Formula	Space group	Case	Method	Remark	Result
Ni3Si	Pm-3m	vacancy-mediated migration of Ir, substituting for Ni, as a complex with a vacant Ni site	optB86b-vdW on r2SCAN geometries	not checked against measurements; activation energies built on it missed their lab check	barrier to long-range 3D migration 1.22 eV; energy of the highest solute–vacancy exchange transition state above the lowest-energy solute–vacancy pair 1.22 eV
NbSi2	P6222	migration of the Re interstitial	r2SCAN meta-GGA	not checked against measurements	barrier to long-range 3D migration 1.42 eV; highest saddle-point energy along the Re diffusion path relative to bulk Re 5.28 eV
Si2Ti	Cmcm	migration of the Nb interstitial, lattice constants a < c < b	RPBE on r2SCAN geometries	not checked against measurements	migration energy in the (010) plane 1.89 eV; barrier to long-range 3D migration 3.06 eV; highest saddle-point energy along the Nb diffusion path relative to bulk Nb 5.92 eV; true interstitial energy above the ground-state configuration on a host lattice site 0.70 eV; direct interstitial hopping barrier (no intermediate substitutional configuration) 2.29 eV
CNTi2	I41/amd	migration of the Ni interstitial, alloy with an ordered atomic arrangement	HSE06 on r2SCAN geometries	not checked against measurements; a hybrid on so coarse a k-mesh is unreliable in a metal	diffusion barrier along [100] 1.35 eV
Al3Nb	I4/mmm	vacancy-mediated migration of Co, substituting for Al, as a complex with a vacant Al site	r2SCAN meta-GGA	not checked against measurements; activation energies built on it missed their lab check	migration energy in the (001) plane 1.28 eV; upper bound on the 3D migration barrier 1.44 eV; energy of the highest solute–vacancy exchange transition state above the lowest-energy solute–vacancy pair 1.28 eV
AlSc	Pm-3m	vacancy-mediated migration of Ru, substituting for Al, as a complex with a vacant Al site	optB86b-vdW on r2SCAN geometries	not checked against measurements; the whole cell distorts, so it may depend on the cell's size; an upper bound; activation energies built on it missed their lab check	barrier to long-range 3D migration 2.62 eV; energy of the highest solute–vacancy exchange transition state above the lowest-energy solute–vacancy pair 2.58 eV
the Mo adatom on Si-terminated C11b MoSi2(101)	-	ideal cut, lowest-energy termination	DFT (PBEsol)	the same calculation in r2SCAN missed its lab check on pure metals' adatoms; this ideal face wouldn't be stable in equilibrium	diffusion barrier Em along [010] 0.95 eV
Al2Cu	I4/mcm	vacancy-mediated migration of vanadium, substituting for Al, as a complex with a vacant Al site	r2SCAN meta-GGA	not checked against measurements; an upper bound; activation energies built on it missed their lab check	migration energy in the (110) plane 1.27 eV; upper bound on the 3D migration barrier 2.28 eV; energy of the highest solute–vacancy exchange transition state above the lowest-energy solute–vacancy pair 1.26 eV
BN	F-43m	migration of the S interstitial, path: the lowest for long-range travel, charge 0	DFT (PBEsol)	not checked against measurements	migration energy barrier 4.34 eV; ΔVm (> 0 if the migration barrier rises under compression) -0.6 Å³; minimum ∂Em/∂ε_biax over orientations, (001) plane, tensile strain positive -108 meV/%; biaxial strain sensitivity of the activation energy for migration, (001) plane, tension positive, signed maximum over orientations 165 meV/%; minimum strain derivative of the migration barrier over orientations, uniaxial stress along [110] (tensile strain positive) -139 meV/%; maximum strain derivative of the migration barrier over orientations, uniaxial stress along [110] (tensile strain positive) 252 meV/%
N3Nb4	I4/mmm	migration of the Na interstitial	optB86b-vdW on r2SCAN geometries	not checked against measurements	migration energy in the (001) plane 2.59 eV; upper bound on the 3D migration barrier 3.48 eV; highest saddle-point energy along the Na diffusion path relative to bulk Na 9.91 eV
diffusion of the pair of substitutional Cu and a vacancy on Al sites in bulk CsCl-type RhAl	-	-	RPBE	not checked against measurements	activation energy for migration 2.24 eV
diffusion of the pair of substitutional S and a vacancy on Al sites along the coincidence interface of Al3Sc(111) with Ti-terminated TiN(111)	-	1:4 coincidence cell, rotation angle 0°, TiN strained by -3.4% and -3.4%	DFT (PBEsol)	the same calculation in r2SCAN missed its lab check; an idealized interface	diffusion barrier along [10-1] 1.38 eV; diffusion barrier along [-12-1] 1.38 eV; minimum migration barrier over directions, relative to the bulk value 0.03 eV; migration barrier in the easiest direction minus the bulk's, plus the segregation energy -0.43 eV
diffusion of the pair of substitutional Mn and a vacancy on Ni sites along the Σ5 (310)[001] symmetric tilt grain boundary in CsCl-type NiAl	-	-	r2SCAN meta-GGA	not checked against measurements; a lower path may exist	diffusion barrier along [001] 1.91 eV; diffusion barrier along [1-30] 4.04 eV; minimum migration barrier over directions, relative to the bulk value -0.93 eV; migration barrier in the easiest direction minus the bulk's, plus the segregation energy -2.09 eV
diffusion of the N vacancy along the Σ13 (510)[001] symmetric tilt grain boundary in rock-salt TiN	-	-	r2SCAN meta-GGA	not checked against measurements	diffusion barrier along [001] 1.63 eV; diffusion barrier along [1-50] 3.07 eV; minimum migration barrier over directions, relative to the bulk value -2.15 eV; migration barrier in the easiest direction minus the bulk's, plus the segregation energy -2.24 eV
diffusion of the pair of substitutional Ni and a vacancy on Si sites in bulk C11b WSi2	-	-	DFT (PBEsol)	not checked against measurements	activation energy for migration 0.54 eV
sinoite (N2OSi2)	-	migration of the Au interstitial, path: the lowest for long-range travel along one line, charge +1	HSE06 hybrid DFT	not checked against measurements	migration energy barrier 0.54 eV; ΔVm (> 0 if the migration barrier rises under compression) 5.2 Å³; rate of change of the diffusion barrier with equibiaxial tensile strain in the (001) plane -102 meV/%; strain sensitivity of the diffusion (migration) barrier, ∂Em/∂ε, uniaxial stress along [100], tension positive -5 meV/%
diffusion of the pair of substitutional Si and a vacancy on Al sites along the Σ11 (113)[1-10] symmetric tilt grain boundary in L12 Al3Sc	-	-	r2SCAN meta-GGA	not checked against measurements; a lower path may exist	diffusion barrier along [1-10] 1.07 eV; diffusion barrier along [33-2] 1.28 eV; minimum migration barrier over directions, relative to the bulk value -0.10 eV; migration barrier in the easiest direction minus the bulk's, plus the segregation energy -0.27 eV
Ni2Si	Pnma	Ru migration by the vacancy mechanism, on Ni's site, paired with a vacancy of Ni, axes b < a < c	PBEsol on r2SCAN geometries	not checked against measurements; activation energies built on it missed their lab check	diffusion barrier along [010] 1.51 eV; upper-bound migration barrier for diffusion in the (100) plane 2.24 eV; upper bound on the 3D migration barrier 2.73 eV; energy of the highest solute–vacancy exchange transition state above the lowest-energy solute–vacancy pair 1.51 eV
CZr	Fm-3m	migration of the In interstitial	RPBE on r2SCAN geometries	not checked against measurements	barrier to long-range 3D migration 3.31 eV; highest saddle-point energy along the In diffusion path relative to bulk In 11.59 eV; true interstitial energy above the ground-state configuration on a host lattice site 1.96 eV; direct interstitial hopping barrier (no intermediate substitutional configuration) 1.35 eV
NV	P-6m2	vacancy-mediated migration of Ag, V-site substitutional–vacancy pair, vacancy also on the V site	r2SCAN meta-GGA	not checked against measurements; a structure wasn't relaxed in its final electronic state; activation energies built on it missed their lab check	migration energy in the (001) plane 2.59 eV; upper bound on the 3D migration barrier 2.85 eV; energy of the highest solute–vacancy exchange transition state above the lowest-energy solute–vacancy pair 1.63 eV
Al2Au	Fm-3m	vacancy-mediated migration of Ni, substituting for Al, as a complex with a vacant Al site	PBEsol on r2SCAN geometries	not checked against measurements; an upper bound; activation energies built on it missed their lab check	barrier to long-range 3D migration 0.95 eV; energy of the highest solute–vacancy exchange transition state above the lowest-energy solute–vacancy pair 0.95 eV
diffusion of the interstitial F along the Σ11 (113)[1-10] symmetric tilt grain boundary in fluorite NiSi2	-	-	r2SCAN meta-GGA	not checked against measurements; some host atoms leave their sites in the lowest form	diffusion barrier along [1-10] 1.81 eV; diffusion barrier along [33-2] 2.27 eV; minimum migration barrier over directions, relative to the bulk value 0.83 eV; migration barrier in the easiest direction minus the bulk's, plus the segregation energy -1.66 eV
ZB AsGa	-	migration of the vanadium interstitial, path: the lowest for long-range travel, charge +2	r2SCAN meta-GGA	-	migration energy barrier 1.44 eV
MoN	Pnma	Sn migration by the vacancy mechanism, on Mo's site, paired with a vacancy of Mo, axes b < c < a	optB86b-vdW on r2SCAN geometries	not checked against measurements; the perfect host can distort, which makes this less sure; a structure wasn't relaxed in its final electronic state; activation energies built on it missed their lab check	diffusion barrier along [010] 3.05 eV; upper-bound migration barrier for diffusion in the (100) plane 3.54 eV; upper bound on the 3D migration barrier 3.84 eV; energy of the highest solute–vacancy exchange transition state above the lowest-energy solute–vacancy pair 0.54 eV